free-standing (100) slab of polar orthorhombic (Pca21) HfO2 with 6 cation layers, c-axis polarization, 3 H2O added to each side of the slab, in-plane cell area 25 Å² by HSE06 on r²SCAN+rVV10 geometries (remark: the same calculation in r2SCAN+rVV10 missed its lab check; the bare film is only metastable) => [E(slab + n H2O) − E(bare slab) − n E(H2O)]/n -0.977 eV
O diffusion along the coincident-site Ru(0001)/TiN(111) heterointerface (Ti-terminated TiN), commensurate 16:13 interface supercell, rotated 13.9°, TiN strained 0.3%/0.3% by RPBE (remark: the same calculation in r2SCAN missed its lab check; an idealized interface) => total activation energy for diffusion along [2-1-10] 1.50 eV, total activation energy for diffusion along [01-10] 1.50 eV, activation energy in the easiest direction minus the bulk value 0.52 eV, ΔQ + E_seg for the direction of lowest activation energy, with ΔQ = Q_gb − Q_bulk -2.91 eV
As-site vacancy near the interface of Al2O3 atop As-terminated GaAs(001), 6.5 Å into the GaAs from interface 1, the upper As-terminated (001) face of GaAs against Al2O3, at a site bonded to 4 Ga by HSE (remark: one site in one model) => net spin moment, q = +2 1 Bohr magnetons, nearest Ga–Ga spacing across the vacancy for q = +2 4.19 angstrom, peak single-atom spin from Hirshfeld population analysis, on Ga, in the +2 charge state 0.34 Bohr magnetons
C adatom over second-layer C, dangling bond backed by three Si, near the SiO2 interface on polar 4H-SiC, 0.5 Å into the amorphous SiO2 from interface 1, the Si face, (0001), of 4H-SiC against SiO2, total charge 0, reaction: among the atoms of C• + H2O, a step that breaks Si-C and O-H and forms C-H by RPBE (remark: one path at one site in one model; a more direct path may be much lower; not checked against measurements) => reverse barrier 2.98 eV
Ga2O3 (amorphous), Ga atom (bonded to 6 O; to 5 O without the defect; 2.58 Å from the defect) at interstitial H (charge -1; as a hydroxyl; nearest metals Ga at 2.4 Å, Ga at 2.4 Å, Ga at 2.6 Å, Ga at 2.6 Å and Ga at 2.6 Å) by HSE06 on r²SCAN geometries (remark: such values missed their lab check; a learned potential made the glass; metals trap two of the electrons; includes a lasting rearrangement of the glass) => NQCC C_Q for Ga-71 11.2 MHz
clean anatase-TiO2(101) slab, Cl atom (bonded to Zr, and to Ti of the surface; one of 3 alike) of intact adsorbed ZrCl4, adsorbed at a surface density of 0.86 × 10¹⁴ per cm² by PBEsol ΔSCF on r²SCAN+rVV10 geometries (remark: not checked against measurements) => chemical shift ΔE_b of the chlorine 2p3/2 binding energy relative to chlorine bonded to zirconium in ZrCl4 vapour -2.20 eV
amorphous In-Ga-O with In:Ga = 2:1, Ga atom (bonded to 5 O; 3.31 Å from the defect) at interstitial H (charge +1; as a hydroxyl; nearest metals In at 2.5 Å, In at 2.6 Å, In at 2.8 Å, Ga at 2.9 Å and In at 3.0 Å) by HSE06 on r²SCAN geometries (remark: such values missed their lab check; a learned potential made the glass; includes a lasting rearrangement of the glass) => NQCC C_Q for Ga-71 17.3 MHz
initially bare GaN(10-10), after replacing 2 N by 3 O at 1.0 places per nm², reaction 2 N(surface) + 3 H2O(g) → 3 O(surface) + 2 NH3(g), 0.99 nm^2 surface supercell by rev-vdW-DF2//r²SCAN+rVV10 (remark: not checked against measurements) => coverage-averaged reaction energy, 0 → this coverage -2.91 eV
alpha-quartz SiO2 (P3_221, trigonal), Zr–S complex (Zr_Si–S_O), ground-state structure at each charge state q by HSE (remark: the supercell may bias an open shell's anisotropy; depends on the cell's size; not checked against measurements) => Fermi level above E_V at which the stable charge state changes between +2 and +1, for a hydrostatic volume change of -1.5% 1.513 eV, Fermi level above E_V at which the stable charge state changes between +2 and +1, for a hydrostatic volume change of +1.5% 1.439 eV, Fermi level above E_V at which the stable charge state changes between +2 and +1, with -2% biaxial strain in the (001) plane 1.473 eV, Fermi level above E_V at which the stable charge state changes between +2 and +1, with +2% biaxial strain in the (001) plane 1.479 eV, (+2/+1) charge transition level above the VBM at -1% strain under uniaxial stress along [100], most favorable defect orientation 1.470 eV, (+2/+1) charge transition level above the VBM at +1% strain under uniaxial stress along [100], most favorable defect orientation 1.541 eV
Sn impurity in the Σ5 (001) twist GB of fcc Ir, solute concentration at the boundary of 1 atom/0.74 nm² by GGA-PBEsol (remark: only its sign in r2SCAN was checked against measurements) => change in ideal work of separation per segregant atom, Rice-Wang thermodynamic model, segregant remaining at its as-fractured site (negative if embrittling) -1.64 eV
interstitial O2 in amorphous Ga-Zn-O (Ga:Zn = 1:1), mean over sites next to voids by DD-PBE0 (remark: a learned potential made the glass; not checked against measurements, and a related check on crystals missed) => correlation energy U 0.06 eV
Ru(CO)2 adsorbed on Al/Ru-terminated RuAl(110) by rev-vdW-DF2 (remark: this method missed its lab check) => formation energy ΔE_f with respect to solid ruthenium and gaseous CH4, H2O and H2 2.63 eV